{"compound": "BaGeTeO6", "space_group": "P312", "method": "r2SCAN", "computed band gap [eV]": 3.96}
{"compound": "LiTa3O8", "space_group": "P21/c", "method": "DD-r2SCANH with spin-orbit coupling", "computed band gap [eV]": 5.96}
{"compound": "Cu2SO4", "space_group": "Fddd", "method": "r2SCAN+rVV10", "computed band gap [eV]": 1.56}
{"compound": "CsBiMnCl6", "space_group": "P312", "method": "r2SCAN+U+rVV10", "computed band gap [eV]": 4.08}
{"compound": "Ge3Sb2O9", "space_group": "P63/m", "method": "HSE06+D3", "computed band gap [eV]": 4.55}
{"compound": "Al3Ge", "space_group": "Pm-3m", "method": "r2SCAN", "computed band gap [eV]": 0.00}
{"compound": "Al2SiTe", "space_group": "I-42d", "method": "HSE06", "computed band gap [eV]": 1.59}
{"compound": "Ba3Cd2P4", "space_group": "C2/m", "method": "HSE06", "computed band gap [eV]": 0.23}
{"compound": "SrCaYRuO6", "space_group": "P21", "method": "r2SCAN", "computed band gap [eV]": 1.17}
{"compound": "Cs2S3", "space_group": "Cmc21", "method": "HSE06+D3", "computed band gap [eV]": 2.46}
{"compound": "BaSe2S", "space_group": "P21", "method": "r2SCAN", "computed band gap [eV]": 1.47}
{"compound": "Na5P3O10·6H2O", "space_group": "P-1", "method": "HSE06", "computed band gap [eV]": 6.45}
{"compound": "wurtzite-stannite Cu2CdSiSe4", "method": "DD-RSH-CAM with spin-orbit coupling", "computed band gap [eV]": 2.07}
{"compound": "Hf2TiO6", "space_group": "C2/c", "method": "HSE06", "computed band gap [eV]": 4.83}
{"compound": "SnN2", "space_group": "Pa-3", "method": "HSE06", "computed band gap [eV]": 2.35}
{"compound": "Zn3(AsO4)2", "space_group": "P21/c", "method": "HSE06", "computed band gap [eV]": 4.19}
{"compound": "Cs3Mo2O7Br", "space_group": "P63/mmc", "method": "HSE06", "computed band gap [eV]": 4.18}
{"compound": "YAlSe3", "space_group": "Pm", "method": "HSE06", "computed band gap [eV]": 2.52}
{"compound": "Na2Sn(C2O4)2", "space_group": "C2/c", "method": "HSE06", "computed band gap [eV]": 4.10}
{"compound": "SiSe", "space_group": "Cmc21", "method": "HSE06", "computed band gap [eV]": 0.91}
{"compound": "GeSiO4", "space_group": "P3121", "method": "TASK", "computed band gap [eV]": 6.74}
{"compound": "NdBrF2", "space_group": "R-3m", "method": "HSE06", "remark": "4f levels left out", "computed band gap [eV]": 6.24}
{"compound": "CaGeSe2", "space_group": "Pm", "method": "HSE06", "computed band gap [eV]": 1.13}
{"compound": "CuIn2PS2", "space_group": "I-4m2", "method": "HSE06", "computed band gap [eV]": 1.04}